Relaxed structures from a DFT study of Au at the coincidence interface of Ru(0001) with Ti-terminated TiN(111)

They can include metastable forms and reference structures, such as a clean host or a free molecule. Learned potentials proposed many of the starting structures, and made any amorphous part.

A periodic cell (AuN39Ru95Ti52), relaxed in r2SCAN with the first 42 atoms held:
187
Lattice="10.8172 0 0 -5.4086 9.368 0 5.4086 -3.1227 22.3658" pbc="T T T"
N 11.245 -1.65 18.346
N 12.058 1.209 18.323
N 4.123 1.935 18.346
N 9.988 3.342 18.346
N 8.332 -2.351 18.398
N 14.12 -0.964 18.357
N 6.186 -0.238 18.398
N 9.146 0.509 18.357
N 7.038 2.648 18.37
N 2.091 4.081 18.357
N 4.997 4.837 18.37
N 7.913 5.509 18.37
N 0.021 6.216 18.398
Ti 4.906 -1.505 19.528
Ti 7.875 -0.608 19.528
Ti 10.822 0.037 19.503
Ti 2.873 0.724 19.503
Ti 5.772 1.468 19.542
Ti 11.661 2.865 19.503
Ti 6.649 4.332 19.535
Ti 9.567 5.004 19.542
Ti 1.758 5.74 19.528
Ti 4.608 6.523 19.542
Ti 12.869 -2.195 19.551
Ti 8.705 2.208 19.551
Ti 3.782 3.613 19.551
Ru 5.323 3.512 21.736
Ru 8.022 3.593 21.736
Ru 6.603 5.89 21.736
Ru 10.685 -1.152 21.754
Ru 13.416 -1.059 21.762
Ru 3.972 1.2 21.754
Ru 6.758 1.179 21.762
Ru 9.415 1.167 21.762
Ru 12.058 1.209 21.77
Ru 2.526 3.518 21.762
Ru 10.7 3.578 21.754
Ru 3.865 5.813 21.762
Ru 9.325 6.002 21.762
Ru 8.022 -1.197 21.864
Ru 5.342 -1.083 21.864
Ru 1.175 5.907 21.864
Ru 5.281 0.405 1.529
Ru 7.978 0.435 1.528
Ru 3.955 2.761 1.545
Ru 6.642 2.766 1.529
Ru 9.361 2.781 1.548
Ru -0.08 5.106 1.532
Ru 2.616 5.13 1.53
Ru 5.301 5.124 1.518
Ru 8.014 5.105 1.519
Ru -1.454 7.426 1.53
Ru 1.244 7.455 1.505
Ru 3.938 7.482 1.532
Ru 6.641 7.452 1.548
Ru 2.592 0.399 1.582
Ru 10.686 0.445 1.583
Ru 1.27 2.781 1.584
Ru 3.959 -0.376 3.65
Ru 5.308 1.977 3.64
Ru 8.001 1.991 3.64
Ru 3.956 4.334 3.648
Ru 6.654 4.332 3.635
Ru -2.809 6.665 3.641
Ru -0.098 6.67 3.648
Ru 2.596 6.679 3.646
Ru 5.29 6.673 3.643
Ru 1.237 -0.363 3.669
Ru 6.649 -0.362 3.651
Ru 9.338 -0.353 3.65
Ru -0.107 2.001 3.668
Ru 2.611 1.985 3.668
Ru -1.451 4.341 3.65
Ru 1.26 4.348 3.654
Ru 2.606 0.413 5.788
Ru 5.308 0.421 5.813
Ru 8.004 0.434 5.808
Ru 10.703 0.432 5.788
Ru 1.26 2.777 5.79
Ru 3.972 2.767 5.802
Ru 6.663 2.776 5.806
Ru 9.358 2.788 5.799
Ru -0.107 5.115 5.824
Ru 2.617 5.109 5.82
Ru 5.306 5.107 5.809
Ru 8.004 5.114 5.809
Ru -1.461 7.443 5.816
Ru 3.948 7.449 5.817
Ru 6.644 7.436 5.806
Ru 1.25 7.457 5.824
Ru 3.954 -0.368 7.911
Ru 12.046 -0.366 7.872
Ru 9.357 -0.348 7.906
Ru 2.626 1.969 7.871
Ru 5.328 1.967 7.894
Ru 8.039 2.003 7.89
Ru 10.722 2.016 7.871
Ru 1.265 4.329 7.912
Ru 3.973 4.3 7.94
Ru 6.664 4.339 7.916
Ru 9.352 4.351 7.947
Ru -0.108 6.677 7.938
Ru 2.603 6.658 7.938
Ru 5.289 6.652 7.924
Ru 7.986 6.675 7.923
Ru 6.667 -0.342 7.955
Ru 2.564 0.372 9.965
Ru 10.71 0.49 9.952
Ru 1.321 2.752 9.958
Ru 5.28 0.325 10.114
Ru 8.073 0.4 10.083
Ru 3.953 2.658 10.068
Ru 9.506 2.837 10.092
Ru -0.029 5.14 10.067
Ru 2.612 5.084 10.076
Ru 5.286 5.105 10.113
Ru 8.002 5.189 10.104
Ru -1.483 7.45 10.065
Ru 1.254 7.449 10.058
Ru 3.903 7.486 10.054
Ru 6.558 7.483 10.062
Au 6.724 2.755 10.192
Ti 5.013 -1.431 12.332
Ti 7.875 -0.741 12.325
Ti 10.82 -0.094 12.298
Ti 2.969 0.798 12.311
Ti 5.796 1.446 12.34
Ti 8.704 2.139 12.303
Ti 0.721 2.927 12.305
Ti 3.724 3.657 12.29
Ti 6.635 4.381 12.333
Ti 9.512 5.054 12.283
Ti 1.632 5.795 12.335
Ti 4.58 6.46 12.284
Ti 7.527 7.206 12.296
N 12.509 -0.465 13.436
N 10.371 1.648 13.437
N 2.453 2.447 13.439
N 9.554 -1.213 13.477
N 4.573 0.251 13.498
N 7.455 0.944 13.491
N 5.378 3.156 13.465
N 8.298 3.83 13.467
N 0.385 4.582 13.481
N 3.304 5.321 13.492
N 6.253 6.027 13.474
N -1.646 6.73 13.492
N 1.235 7.452 13.515
Ti 12.049 1.208 14.637
Ti 11.233 -1.673 14.672
Ti 3.323 -0.948 14.669
Ti 6.221 -0.24 14.691
Ti 9.132 0.482 14.665
Ti 4.14 1.949 14.679
Ti 7.044 2.645 14.674
Ti 9.963 3.365 14.672
Ti 2.064 4.095 14.668
Ti 4.977 4.826 14.678
Ti 7.913 5.528 14.683
Ti -0.004 6.243 14.685
Ti 2.904 6.985 14.684
N 12.898 -2.156 15.915
N 4.982 -1.439 15.94
N 7.891 -0.712 15.939
N 10.809 0.007 15.899
N 2.898 0.733 15.901
N 5.803 1.454 15.925
N 8.716 2.163 15.911
N 11.635 2.888 15.9
N 3.73 3.624 15.916
N 6.646 4.332 15.919
N 9.562 5.041 15.927
N 1.657 5.775 15.938
N 4.575 6.503 15.925
Ti 6.649 -1.914 17.2
Ti 9.562 -1.187 17.169
Ti 12.483 -0.47 17.153
Ti 4.561 0.247 17.172
Ti 7.469 0.971 17.164
Ti 10.39 1.679 17.152
Ti 2.479 2.418 17.154
Ti 5.384 3.139 17.161
Ti 8.313 3.832 17.158
Ti 0.411 4.568 17.17
Ti 3.327 5.301 17.163
Ti 6.247 6.024 17.158
Ti 9.149 6.723 17.165

A periodic cell (AuN39Ru95Ti52), relaxed in r2SCAN with the first 42 atoms held:
187
Lattice="10.8172 0 0 -5.4086 9.368 0 5.4086 -3.1227 22.3658" pbc="T T T"
N 11.245 -1.65 18.346
N 12.058 1.209 18.323
N 4.123 1.935 18.346
N 9.988 3.342 18.346
N 8.332 -2.351 18.398
N 14.12 -0.964 18.357
N 6.186 -0.238 18.398
N 9.146 0.509 18.357
N 7.038 2.648 18.37
N 2.091 4.081 18.357
N 4.997 4.837 18.37
N 7.913 5.509 18.37
N 0.021 6.216 18.398
Ti 4.906 -1.505 19.528
Ti 7.875 -0.608 19.528
Ti 10.822 0.037 19.503
Ti 2.873 0.724 19.503
Ti 5.772 1.468 19.542
Ti 11.661 2.865 19.503
Ti 6.649 4.332 19.535
Ti 9.567 5.004 19.542
Ti 1.758 5.74 19.528
Ti 4.608 6.523 19.542
Ti 12.869 -2.195 19.551
Ti 8.705 2.208 19.551
Ti 3.782 3.613 19.551
Ru 5.323 3.512 21.736
Ru 8.022 3.593 21.736
Ru 6.603 5.89 21.736
Ru 10.685 -1.152 21.754
Ru 13.416 -1.059 21.762
Ru 3.972 1.2 21.754
Ru 6.758 1.179 21.762
Ru 9.415 1.167 21.762
Ru 12.058 1.209 21.77
Ru 2.526 3.518 21.762
Ru 10.7 3.578 21.754
Ru 3.865 5.813 21.762
Ru 9.325 6.002 21.762
Ru 8.022 -1.197 21.864
Ru 5.342 -1.083 21.864
Ru 1.175 5.907 21.864
Ru 5.277 0.406 1.528
Ru 7.975 0.437 1.529
Ru 3.951 2.762 1.548
Ru 6.638 2.766 1.52
Ru 9.357 2.782 1.549
Ru -0.083 5.108 1.528
Ru 2.612 5.131 1.528
Ru 5.297 5.125 1.52
Ru 8.009 5.105 1.521
Ru -1.459 7.428 1.528
Ru 1.239 7.455 1.514
Ru 3.933 7.483 1.529
Ru 6.636 7.453 1.549
Ru 2.59 0.4 1.584
Ru 10.681 0.445 1.585
Ru 1.265 2.784 1.585
Ru 6.641 -0.356 3.643
Ru 5.3 1.98 3.643
Ru 7.993 1.995 3.641
Ru -1.46 4.341 3.643
Ru 3.949 4.335 3.641
Ru 6.646 4.332 3.639
Ru -2.819 6.667 3.642
Ru -0.107 6.672 3.644
Ru 2.589 6.681 3.643
Ru 5.284 6.674 3.643
Ru 1.229 -0.36 3.671
Ru 3.949 -0.373 3.659
Ru 9.329 -0.348 3.659
Ru -0.117 2.002 3.671
Ru 2.602 1.986 3.67
Ru 1.252 4.349 3.659
Ru 2.595 0.416 5.794
Ru 5.298 0.429 5.81
Ru 7.991 0.445 5.811
Ru 10.685 0.431 5.793
Ru 1.245 2.785 5.792
Ru 3.964 2.77 5.807
Ru 6.651 2.778 5.817
Ru 9.34 2.793 5.806
Ru -0.117 5.119 5.81
Ru 2.604 5.111 5.81
Ru 5.295 5.106 5.817
Ru 7.989 5.116 5.816
Ru -1.478 7.444 5.811
Ru 6.632 7.437 5.806
Ru 1.237 7.456 5.817
Ru 3.937 7.453 5.81
Ru 3.935 -0.37 7.919
Ru 12.025 -0.362 7.872
Ru 6.655 -0.341 7.912
Ru 9.333 -0.34 7.92
Ru 2.609 1.974 7.872
Ru 5.317 1.985 7.926
Ru 8.017 2.015 7.927
Ru 10.704 2.018 7.871
Ru 1.254 4.339 7.916
Ru 3.95 4.304 7.926
Ru 9.341 4.359 7.925
Ru -0.132 6.681 7.911
Ru 2.59 6.659 7.911
Ru 5.273 6.656 7.926
Ru 7.965 6.681 7.928
Ru 6.645 4.333 7.956
Ru 2.531 0.383 9.96
Ru 10.681 0.501 9.961
Ru 1.298 2.753 9.956
Ru 5.258 0.404 10.062
Ru 8.032 0.486 10.103
Ru 3.968 2.663 10.061
Ru 6.689 2.774 10.093
Ru 9.427 2.855 10.062
Ru -0.079 5.1 10.059
Ru 2.613 5.051 10.105
Ru 5.268 5.074 10.091
Ru 7.971 5.153 10.092
Ru -1.54 7.466 10.106
Ru 3.931 7.494 10.06
Ru 6.532 7.484 10.062
Au 1.234 7.456 10.202
Ti 10.831 -0.097 12.302
Ti 2.99 0.792 12.3
Ti 5.846 1.487 12.283
Ti 8.697 2.139 12.294
Ti 0.731 2.926 12.301
Ti 3.735 3.657 12.294
Ti 6.653 4.332 12.3
Ti 9.518 5.053 12.285
Ti 4.594 6.452 12.285
Ti 7.527 7.198 12.294
Ti 4.989 -1.417 12.353
Ti 7.915 -0.726 12.352
Ti 1.643 5.765 12.352
N 12.519 -0.467 13.436
N 10.382 1.648 13.436
N 2.465 2.441 13.435
N 9.569 -1.215 13.484
N 4.588 0.262 13.486
N 7.471 0.948 13.497
N 5.39 3.152 13.467
N 8.302 3.827 13.467
N 0.389 4.577 13.485
N 3.312 5.313 13.497
N 6.261 6.011 13.466
N -1.646 6.731 13.497
N 1.243 7.454 13.499
Ti 12.06 1.208 14.632
Ti 11.237 -1.676 14.673
Ti 3.322 -0.95 14.677
Ti 6.226 -0.239 14.683
Ti 9.152 0.487 14.676
Ti 4.151 1.938 14.672
Ti 7.052 2.639 14.681
Ti 9.972 3.362 14.673
Ti 2.071 4.088 14.675
Ti 4.985 4.829 14.682
Ti 7.915 5.525 14.68
Ti 0.005 6.247 14.683
Ti 2.906 6.984 14.684
N 12.901 -2.159 15.914
N 4.987 -1.437 15.938
N 7.895 -0.712 15.938
N 10.817 0.006 15.9
N 2.904 0.733 15.9
N 5.807 1.452 15.923
N 8.722 2.163 15.913
N 11.639 2.885 15.9
N 3.737 3.621 15.913
N 6.65 4.331 15.917
N 9.565 5.041 15.924
N 1.661 5.774 15.937
N 4.579 6.501 15.924
Ti 6.65 -1.914 17.2
Ti 9.564 -1.19 17.169
Ti 12.484 -0.47 17.152
Ti 4.565 0.247 17.169
Ti 7.471 0.97 17.164
Ti 10.392 1.679 17.151
Ti 2.482 2.417 17.152
Ti 5.385 3.14 17.16
Ti 8.315 3.831 17.158
Ti 0.412 4.568 17.17
Ti 3.329 5.301 17.164
Ti 6.251 6.022 17.159
Ti 9.151 6.721 17.164

A periodic cell (AuN39Ru95Ti52), relaxed in r2SCAN with the first 42 atoms held:
187
Lattice="10.8172 0 0 -5.4086 9.368 0 5.4086 -3.1227 22.3658" pbc="T T T"
N 11.245 -1.65 18.346
N 12.058 1.209 18.323
N 4.123 1.935 18.346
N 9.988 3.342 18.346
N 8.332 -2.351 18.398
N 14.12 -0.964 18.357
N 6.186 -0.238 18.398
N 9.146 0.509 18.357
N 7.038 2.648 18.37
N 2.091 4.081 18.357
N 4.997 4.837 18.37
N 7.913 5.509 18.37
N 0.021 6.216 18.398
Ti 4.906 -1.505 19.528
Ti 7.875 -0.608 19.528
Ti 10.822 0.037 19.503
Ti 2.873 0.724 19.503
Ti 5.772 1.468 19.542
Ti 11.661 2.865 19.503
Ti 6.649 4.332 19.535
Ti 9.567 5.004 19.542
Ti 1.758 5.74 19.528
Ti 4.608 6.523 19.542
Ti 12.869 -2.195 19.551
Ti 8.705 2.208 19.551
Ti 3.782 3.613 19.551
Ru 5.323 3.512 21.736
Ru 8.022 3.593 21.736
Ru 6.603 5.89 21.736
Ru 10.685 -1.152 21.754
Ru 13.416 -1.059 21.762
Ru 3.972 1.2 21.754
Ru 6.758 1.179 21.762
Ru 9.415 1.167 21.762
Ru 12.058 1.209 21.77
Ru 2.526 3.518 21.762
Ru 10.7 3.578 21.754
Ru 3.865 5.813 21.762
Ru 9.325 6.002 21.762
Ru 8.022 -1.197 21.864
Ru 5.342 -1.083 21.864
Ru 1.175 5.907 21.864
Ru 5.275 0.408 1.529
Ru 7.973 0.439 1.541
Ru 3.95 2.764 1.548
Ru 6.635 2.768 1.518
Ru 9.354 2.784 1.548
Ru -0.086 5.11 1.531
Ru 2.609 5.135 1.531
Ru 5.294 5.127 1.52
Ru 8.006 5.107 1.52
Ru -1.462 7.43 1.529
Ru 1.237 7.457 1.501
Ru 3.931 7.485 1.53
Ru 6.633 7.455 1.548
Ru 2.585 0.403 1.583
Ru 10.679 0.448 1.583
Ru 1.262 2.784 1.585
Ru 6.636 -0.355 3.642
Ru 9.325 -0.346 3.65
Ru 5.295 1.984 3.648
Ru 7.988 2.001 3.64
Ru -1.464 4.348 3.642
Ru 3.944 4.34 3.644
Ru 6.641 4.338 3.64
Ru -2.824 6.671 3.642
Ru -0.111 6.675 3.642
Ru 5.278 6.677 3.644
Ru 1.224 -0.356 3.67
Ru 3.944 -0.369 3.652
Ru -0.121 2.007 3.674
Ru 2.599 1.991 3.67
Ru 1.248 4.353 3.654
Ru 2.583 6.685 3.651
Ru 2.583 0.423 5.79
Ru 5.287 0.432 5.812
Ru 7.982 0.449 5.812
Ru 10.682 0.441 5.788
Ru 1.234 2.784 5.792
Ru 3.96 2.773 5.811
Ru 6.64 2.788 5.804
Ru 9.338 2.803 5.798
Ru -0.125 5.129 5.816
Ru 2.593 5.125 5.818
Ru 5.289 5.115 5.817
Ru 7.982 5.122 5.815
Ru -1.482 7.45 5.816
Ru 6.624 7.445 5.809
Ru 1.227 7.46 5.809
Ru 3.929 7.458 5.814
Ru 3.921 -0.357 7.903
Ru 6.634 -0.353 7.904
Ru 12.017 -0.357 7.872
Ru 9.334 -0.34 7.886
Ru 2.601 1.984 7.872
Ru 5.314 1.987 7.935
Ru 8.01 2.042 7.894
Ru 10.685 2.028 7.89
Ru 1.24 4.342 7.905
Ru 3.941 4.312 7.925
Ru 9.336 4.367 7.928
Ru -0.136 6.69 7.936
Ru 2.575 6.675 7.949
Ru 5.263 6.665 7.932
Ru 7.957 6.688 7.931
Ru 6.634 4.341 7.951
Ru 2.528 0.393 9.949
Ru 10.712 0.494 9.98
Ru 1.29 2.772 9.957
Ru 5.22 0.356 10.072
Ru 3.956 2.667 10.065
Ru 6.653 2.834 10.098
Ru 9.442 2.905 10.096
Ru 2.585 5.091 10.069
Ru 5.262 5.09 10.082
Ru -0.052 5.156 10.055
Ru 7.965 5.162 10.092
Ru 1.205 7.436 10.074
Ru -1.51 7.475 10.081
Ru 3.878 7.473 10.097
Ru 6.52 7.498 10.073
Au 7.985 0.5 10.168
Ti 5.018 -1.431 12.336
Ti 10.849 -0.106 12.31
Ti 2.996 0.79 12.298
Ti 5.835 1.489 12.278
Ti 8.712 2.169 12.318
Ti 0.73 2.919 12.304
Ti 3.741 3.655 12.292
Ti 6.654 4.334 12.302
Ti 9.526 5.051 12.285
Ti 1.646 5.793 12.331
Ti 4.601 6.448 12.288
Ti 7.533 7.19 12.293
Ti 7.9 -0.802 12.392
N 12.528 -0.473 13.437
N 10.385 1.642 13.44
N 2.468 2.439 13.433
N 9.571 -1.224 13.492
N 4.595 0.254 13.482
N 7.469 0.937 13.475
N 5.393 3.147 13.464
N 8.308 3.83 13.47
N 0.396 4.579 13.478
N 3.316 5.311 13.493
N 6.268 6.01 13.469
N -1.638 6.724 13.493
N 1.244 7.444 13.527
Ti 12.063 1.206 14.635
Ti 11.239 -1.681 14.675
Ti 3.33 -0.956 14.668
Ti 6.23 -0.233 14.685
Ti 9.15 0.483 14.669
Ti 4.151 1.935 14.67
Ti 7.054 2.63 14.676
Ti 9.978 3.36 14.677
Ti 2.074 4.088 14.666
Ti 4.991 4.822 14.68
Ti 7.919 5.519 14.679
Ti 0.007 6.243 14.683
Ti 2.915 6.969 14.702
N 12.905 -2.16 15.914
N 4.988 -1.439 15.938
N 7.897 -0.713 15.94
N 10.818 0.004 15.9
N 2.907 0.73 15.899
N 5.808 1.451 15.924
N 8.723 2.16 15.912
N 11.643 2.885 15.899
N 3.738 3.618 15.912
N 6.653 4.328 15.918
N 9.568 5.04 15.926
N 1.662 5.769 15.94
N 4.584 6.495 15.928
Ti 6.65 -1.915 17.203
Ti 9.565 -1.189 17.171
Ti 12.487 -0.471 17.152
Ti 4.565 0.246 17.168
Ti 7.472 0.969 17.165
Ti 10.393 1.677 17.151
Ti 2.483 2.417 17.153
Ti 5.387 3.137 17.158
Ti 8.314 3.83 17.157
Ti 0.414 4.567 17.169
Ti 3.331 5.299 17.164
Ti 6.25 6.022 17.159
Ti 9.152 6.72 17.165

A periodic cell (AuN39Ru95Ti52), relaxed in r2SCAN with the first 42 atoms held:
187
Lattice="10.8172 0 0 -5.4086 9.368 0 5.4086 -3.1227 22.3658" pbc="T T T"
N 11.245 -1.65 18.346
N 12.058 1.209 18.323
N 4.123 1.935 18.346
N 9.988 3.342 18.346
N 8.332 -2.351 18.398
N 14.12 -0.964 18.357
N 6.186 -0.238 18.398
N 9.146 0.509 18.357
N 7.038 2.648 18.37
N 2.091 4.081 18.357
N 4.997 4.837 18.37
N 7.913 5.509 18.37
N 0.021 6.216 18.398
Ti 4.906 -1.505 19.528
Ti 7.875 -0.608 19.528
Ti 10.822 0.037 19.503
Ti 2.873 0.724 19.503
Ti 5.772 1.468 19.542
Ti 11.661 2.865 19.503
Ti 6.649 4.332 19.535
Ti 9.567 5.004 19.542
Ti 1.758 5.74 19.528
Ti 4.608 6.523 19.542
Ti 12.869 -2.195 19.551
Ti 8.705 2.208 19.551
Ti 3.782 3.613 19.551
Ru 5.323 3.512 21.736
Ru 8.022 3.593 21.736
Ru 6.603 5.89 21.736
Ru 10.685 -1.152 21.754
Ru 13.416 -1.059 21.762
Ru 3.972 1.2 21.754
Ru 6.758 1.179 21.762
Ru 9.415 1.167 21.762
Ru 12.058 1.209 21.77
Ru 2.526 3.518 21.762
Ru 10.7 3.578 21.754
Ru 3.865 5.813 21.762
Ru 9.325 6.002 21.762
Ru 8.022 -1.197 21.864
Ru 5.342 -1.083 21.864
Ru 1.175 5.907 21.864
Ru 5.276 0.409 1.533
Ru 7.971 0.438 1.527
Ru 3.949 2.766 1.549
Ru 6.635 2.767 1.52
Ru 9.355 2.785 1.548
Ru -0.086 5.11 1.53
Ru 2.61 5.135 1.527
Ru 5.295 5.127 1.519
Ru 8.007 5.108 1.52
Ru -1.461 7.43 1.53
Ru 1.237 7.458 1.5
Ru 3.932 7.483 1.543
Ru 6.633 7.455 1.547
Ru 2.585 0.403 1.584
Ru 10.68 0.447 1.583
Ru 1.264 2.785 1.584
Ru 9.324 -0.342 3.649
Ru 5.296 1.984 3.646
Ru 7.987 1.998 3.639
Ru -1.464 4.347 3.642
Ru 3.945 4.339 3.647
Ru 6.642 4.335 3.638
Ru -2.822 6.673 3.643
Ru -0.111 6.677 3.645
Ru 2.583 6.686 3.641
Ru 5.282 6.677 3.643
Ru 1.225 -0.355 3.673
Ru 3.946 -0.368 3.653
Ru 6.635 -0.353 3.653
Ru -0.121 2.008 3.667
Ru 2.6 1.99 3.672
Ru 1.248 4.352 3.651
Ru 2.581 0.42 5.794
Ru 5.296 0.431 5.824
Ru 10.684 0.444 5.783
Ru 7.983 0.452 5.808
Ru 1.237 2.788 5.79
Ru 3.956 2.782 5.812
Ru 6.644 2.787 5.814
Ru 9.334 2.801 5.807
Ru -0.123 5.129 5.815
Ru 2.593 5.12 5.808
Ru 5.29 5.11 5.808
Ru 7.983 5.123 5.814
Ru 6.629 7.449 5.801
Ru -1.48 7.453 5.816
Ru 1.228 7.463 5.811
Ru 3.927 7.463 5.813
Ru 3.924 -0.35 7.91
Ru 12.008 -0.355 7.884
Ru 9.327 -0.315 7.886
Ru 2.601 1.98 7.872
Ru 5.307 1.993 7.929
Ru 8.004 2.025 7.922
Ru 10.692 2.026 7.87
Ru 1.239 4.346 7.903
Ru 3.945 4.324 7.942
Ru 9.333 4.37 7.927
Ru -0.136 6.691 7.937
Ru 2.569 6.667 7.905
Ru 5.267 6.654 7.89
Ru 7.959 6.689 7.925
Ru 6.648 -0.341 7.953
Ru 6.634 4.344 7.953
Ru 1.283 2.766 9.937
Ru 2.525 0.399 9.966
Ru 10.674 0.546 9.988
Ru 5.27 0.363 10.069
Ru 7.968 0.516 10.084
Ru 3.95 2.674 10.065
Ru 6.684 2.79 10.086
Ru 9.411 2.864 10.068
Ru 2.556 5.044 10.098
Ru 5.271 5.067 10.123
Ru -0.059 5.153 10.065
Ru 7.956 5.164 10.091
Ru -1.51 7.477 10.063
Ru 1.171 7.461 10.08
Ru 6.576 7.483 10.061
Au 3.872 7.517 10.162
Ti 5.019 -1.432 12.333
Ti 7.872 -0.726 12.332
Ti 10.85 -0.092 12.313
Ti 2.993 0.793 12.306
Ti 5.847 1.483 12.285
Ti 8.705 2.137 12.293
Ti 0.736 2.923 12.296
Ti 3.74 3.654 12.298
Ti 6.656 4.317 12.302
Ti 9.519 5.045 12.283
Ti 1.632 5.794 12.338
Ti 7.535 7.193 12.29
Ti 4.628 6.405 12.357
N 12.529 -0.471 13.439
N 10.387 1.645 13.438
N 2.467 2.442 13.435
N 9.565 -1.214 13.463
N 4.594 0.255 13.481
N 7.468 0.945 13.494
N 5.393 3.143 13.471
N 8.309 3.82 13.467
N 0.393 4.578 13.477
N 3.314 5.312 13.499
N 6.272 6.002 13.477
N -1.638 6.722 13.489
N 1.243 7.454 13.517
Ti 12.064 1.208 14.637
Ti 11.242 -1.676 14.677
Ti 3.33 -0.956 14.667
Ti 6.226 -0.238 14.687
Ti 9.153 0.474 14.663
Ti 4.153 1.934 14.674
Ti 7.056 2.635 14.681
Ti 9.978 3.358 14.673
Ti 2.078 4.096 14.668
Ti 4.99 4.815 14.698
Ti 7.913 5.521 14.678
Ti 0.003 6.243 14.684
Ti 2.911 6.985 14.685
N 12.905 -2.16 15.914
N 4.988 -1.439 15.938
N 7.897 -0.713 15.936
N 10.818 0.005 15.9
N 2.908 0.729 15.899
N 5.809 1.45 15.925
N 8.725 2.16 15.911
N 11.642 2.886 15.898
N 3.736 3.616 15.917
N 6.656 4.326 15.923
N 9.568 5.038 15.924
N 1.663 5.774 15.937
N 4.581 6.498 15.926
Ti 6.65 -1.916 17.2
Ti 9.565 -1.189 17.17
Ti 12.486 -0.471 17.152
Ti 4.564 0.246 17.17
Ti 7.472 0.969 17.163
Ti 10.391 1.677 17.151
Ti 2.482 2.417 17.153
Ti 5.387 3.137 17.159
Ti 8.316 3.832 17.158
Ti 0.414 4.565 17.17
Ti 3.329 5.301 17.166
Ti 6.252 6.022 17.16
Ti 9.153 6.721 17.165
